LiTlFe2Cl8 [C2/m] by r2SCAN+U+rVV10 shifted to the HSE06 gap => index of refraction at 589 nm approximately perpendicular to the bc-plane 1.92, b-axis refractive index at 589 nm 1.94, refractive index at 589 nm at 6° to the c axis 1.98
Pd5SrSb2 [Immm] by DFT-r2SCAN => absolute value of the nuclear quadrupole coupling constant of antimony 204 MHz, highest nuclear quadrupole resonance frequency of antimony 55.3 MHz
C4H6N2O [Fdd2] by r2SCAN+rVV10 => theoretical E_g^dir 4.17 eV
Ru2NdGe2 [I4/mmm] by DFT-r2SCAN => shortest Ru–Ge bond length 2.43 angstrom, shortest Nd–Ru bond length 3.29 angstrom
Co2LaB2 [I4/mmm] by DFT-r2SCAN => incompressibility 144 GPa
Zr2ON2 [P1] by DFT-r2SCAN => rate of change of the band gap with pressure -3.5 meV/GPa, theoretical slope of E_g versus the natural logarithm of volume 0.74 eV, theoretical V(∂E_g^dir/∂V) 0.03 eV, K 213 GPa
InCu2Sc [P6_3/mmc] by DFT-r2SCAN => unscreened intraband plasma energy 2.80 eV, energy of the lowest-lying plasmon 12.87 eV, plasmonic FOM (−Re ε/Im ε) at 633 nm 0.04, percentage of solar radiation absorbed by an opaque slab 48 %, daylight transmission at 10 nm thickness 27 %, width of the photon-energy range with hyperbolic dispersion 0.00 eV
SnScCuSe3 [P2_1/m] by DFT-HSE06 => theoretical E_g^dir 1.86 eV, theoretical band gap in the presence of spin-orbit coupling 1.33 eV, theoretical lowest direct energy gap with spin–orbit effects 1.79 eV